First-principles data

We ran DFT-r2SCAN on YNi$_6$Ga$_4$ (space group P$\bar{6}$m2, No. 187) and found that its bare Drude plasma energy is 3.57 eV, its lowest unscreened intraband plasma energy over electric-field directions is 3.47 eV, its lowest bulk plasmon energy is 16.06 eV, its plasmonic figure of merit −ε′/ε″ at 633 nm is 0.39, its solar absorptance of an opaque sample is 40 % and its visible light transmittance of a 10 nm film is 31 %.
We ran DFT-r2SCAN on Ta$_3$NbAu (space group P$\bar{1}$, No. 2) and found that its bare Drude plasma energy is 3.11 eV, its lowest unscreened intraband plasma energy over electric-field directions is 2.91 eV, its lowest bulk plasmon energy is 20.88 eV, its plasmonic figure of merit −ε′/ε″ at 633 nm is 0.34, its solar absorptance of an opaque sample is 35 % and its visible light transmittance of a 10 nm film is 21 %.